DFT results

Formula	System	Method	Remark	Vacancy-hop activation energy relative to Ta self-diffusion (migration barrier difference minus binding energy) [eV]
germanium in place of an tantalum atom in amorphous Ta50Si20N30	mean over sites	r²SCAN	not checked against measurements; a learned potential made the glass; only 1 site gave a value; sites were chosen for an easy hop of the host's atom	-1.99